{"formula": "CH2CN/IrSi(011), Si-terminated, axes b < a < c", "xc": "r2SCAN+rVV10//rev-vdW-DF2", "remark": "the same calculation in rev-vdW-DF2 missed its lab check", "ΔEf (vs. CH4(g), NH3(g), H2(g)) [eV]": 2.77}
{"formula": "Si(111), with one Cl on each top Si atom", "case": "etch step (*Si)SiCl3 + *Si-Cl → *Si-*Si + SiCl4(g), where the two that stay were already bonded before the step (SiCl4 leaving, with a neighbour's Cl; once the site has reacted with 2 HCl), 1.15 nm² cell", "xc": "HSE06-D3(BJ)//r2SCAN+rVV10 with a CCSD(T) cluster correction", "remark": "not checked against measurements; includes the strain of a crowded layer", "ΔE_rxn (to adsorbed products) [eV]": -0.59}
{"formula": "β-Si3N4(0001) surface with 6.0 NH2 and 6.0 NH groups per nm²", "case": "etch step (*N)2SiF2 + CH2F2(g) → (*N)SiF3 + *N(CH2F) (CH2F2 breaking the Si-N back bond; once the site has reacted with 1 HF; the site also has a dative bond to *NH2), periodic surface cell, 1.50 nm² in area", "xc": "transition-state theory on RPBE//r2SCAN+rVV10", "remark": "r2SCAN+rVV10 missed its lab check on barriers", "log10 of the pseudo-first-order rate constant in s⁻¹ per free site, from the gas at 1 Torr and 25 °C": -55.2, "log10 of the pseudo-first-order rate constant in s⁻¹ per free site, from the gas at 1 Torr and 250 °C": -31.2, "log10 of the pseudo-first-order rate constant in s⁻¹ per free site, from the gas at 1 Torr and 600 °C": -18.1}
{"formula": "interstitial oxygen in low-density amorphous InGaZnO4 (4.75 g/cm³)", "case": "at a site where it rests at charge 0 as a peroxide ion, with O bonded to Ga at 1.84 Å, and O bonded to Zn at 1.90 Å, In at 2.18 Å", "xc": "r²SCAN", "remark": "a learned potential made the glass; not checked against measurements, and a related check on crystals missed; a single hole may be bound too weakly; one site in one model", "transition level ε(1-/0) measured down from the CBM [eV]": 0.67, "transition level ε(2-/1-) measured down from the CBM [eV]": 1.00, "transition level ε(1-/0) measured from the VBM [eV]": 0.81, "transition level ε(2-/1-) measured from the VBM [eV]": 0.48}
{"formula": "antipolar o-Hf0.5Zr0.5O2 (Pbca) with 18.8% Ga cation substitution compensated by 4.69% vacancies on the O sublattice", "case": "cell and ions relaxed to zero stress, single Hf13Zr13Ga6O61 SQS cell", "xc": "r2SCAN+rVV10", "unit-cell volume per cation site [Å^3]": 32.61}
{"formula": "wurtzite GaN with Dy on 16.7% of the cation sites", "case": "stress-free, one quasi-random Ga40Dy8N48 cell, uniform polarization reversal through the layered hexagonal structure", "xc": "r2SCAN+rVV10", "remark": "not checked against measurements", "barrier height for polarization switching [meV per formula unit]": 366.4, "energy of the switched state relative to the initial state, with the dopant sites unchanged [meV per formula unit]": 3.4, "spontaneous polarisation along c, taken as half the switched charge [μC/cm²]": 121.2}
{"formula": "clean Si0.5Ge0.5(001)-2×1", "case": "band of the Si-Si stretch of SiH3 bonded to Si (mixed with the motion of the slab's own bonds; one mode per cell) at the reacting site after the step SiH4(g) → SiH3* + H* (at the two atoms of one dimer (bare Si and bare Si)), computational cell 2.5 nm² in area", "xc": "GGA-PBEsol", "remark": "not checked against measurements; the product may have lower forms", "infrared intensity I⊥ (per cell, field perpendicular to the surface plane) [km/mol]": 0.3}
{"formula": "CH3OH* → CH3* + OH* on the Ni/Si-terminated NiSi(010) surface (b < a < c)", "xc": "optB88-vdW//rev-vdW-DF2", "remark": "the same calculation in rev-vdW-DF2 missed its lab check", "forward barrier Ea,fwd, referenced to the adsorbed reactant [eV]": 1.01, "ETS − E(gas-phase reactant) [eV]": 0.16}
{"formula": "the reaction CCHCHCCHO* → CCHCHCCO* + H* on Rh(211)", "xc": "RPBE//rev-vdW-DF2", "forward barrier Ea,fwd, referenced to the adsorbed reactant [eV]": 1.01}
{"formula": "cubic diamond (C)", "case": "Y_C center, charge state -1", "xc": "r²SCAN", "remark": "such values missed their lab check", "initial-state C 1s BE shift vs. pristine bulk (one atom at 2.0 Å from the defect center, lower-valued of 2 distinct environments there) [eV]": -3.61, "average initial-state C 1s core-level shift (CLS, binding-energy scale) from pristine bulk for 3 atoms in the shell 2.0 Å from the defect center, higher in value of the shell's 2 environments [eV]": -3.55, "average initial-state C 1s core-level shift (CLS, binding-energy scale) from pristine bulk for 9 atoms in the shell 2.6 Å from the defect center, lower in value of the shell's 2 environments [eV]": -0.72, "average initial-state C 1s core-level shift (CLS, binding-energy scale) from pristine bulk for 3 atoms in the shell 2.6 Å from the defect center, higher in value of the shell's 2 environments [eV]": -0.67, "initial-state ΔBE(C 1s) vs. defect-free crystal (single atom at r = 4.0 Å from defect center) [eV]": -0.73}
{"formula": "Ga-doped layered hexagonal Al0.67Sc0.33N (16.7% of cation sites, layers held flat)", "case": "cell and ions relaxed to zero stress, single Al24Sc16Ga8N48 SQS cell", "xc": "HSE06 on r2SCAN+rVV10 geometries", "remark": "not checked against measurements", "valence-band-edge shift from the wurtzite phase, referenced to the anions [eV]": 1.23, "shift of the conduction band minimum from its wurtzite-phase value, referenced to the anions [eV]": -0.49}
{"formula": "RuCpEt(CO)2 adsorbed on α-cristobalite SiO2(101) with 2.4 OSiMe3 and 2.4 OH per nm²", "case": "undissociated, 0.61 molecules/nm²", "xc": "r2SCAN+rVV10", "remark": "one of several forms of this termination", "Bader net charge on the adsorbed molecule or its fragments [e]": -0.01, "ΔE_vac on adsorption [eV]": -0.54}
{"formula": "C2H4 adsorbed on the Al-terminated θ-CuAl2(001) surface", "xc": "detailed balance with unit sticking on RPBE//rev-vdW-DF2", "remark": "the same calculation in rev-vdW-DF2 missed its lab check on binding energies", "log10 of the desorption rate constant in s⁻¹ at 200 °C": 9.8, "log10 of the desorption rate constant in s⁻¹ at 300 °C": 11.0, "log10 of the desorption rate constant in s⁻¹ at 400 °C": 11.8}
{"formula": "hydroxylated (-111) face of monoclinic-phase HfO2 bearing 2.3 terminal and 2.3 bridging OH groups per square nanometer", "case": "Cl atom (bonded to Si, and to Hf of the surface; Cl-Si 2.14 Å, Cl-surface Hf 2.99 Å) of intact adsorbed Si(nPr)Cl3, surface coverage 0.76 nm⁻²", "xc": "HSE06 ΔSCF on r2SCAN+rVV10 geometries", "remark": "not checked against measurements; at best metastable, as a reacted form is lower", "core-level Cl 2p3/2 binding-energy shift (relative to Cl bonded to Si in gaseous Si(nPr)Cl3) [eV]": -1.22}
{"formula": "5-layer stack of MoS2 in AbA BaB CbC BaB AbA stacking", "case": "sites labeled bottom to top, uppercase for anions and lowercase for cations", "xc": "rev-vdW-DF2 with spin-orbit coupling", "remark": "not checked against measurements", "computed energy band gap [eV]": 0.92}
{"formula": "amorphous In-Ga-Zn-O (In:Ga:Zn = 1:1:4)", "case": "O atom (bonded to 2 In and 1 Zn; 2.78 Å from the defect) at an O vacancy holding one H (charge +1; as H on metal; the missing O was bonded to 1 In, 1 Ga and 2 Zn; nearest metals Ga at 1.9 Å, Zn at 2.0 Å, In at 2.5 Å, Zn at 2.6 Å and Zn at 3.3 Å)", "xc": "HSE06 on r2SCAN geometries", "remark": "such values missed their lab check; a learned potential made the glass", "¹⁷O quadrupolar coupling constant C_Q [MHz]": 5.48}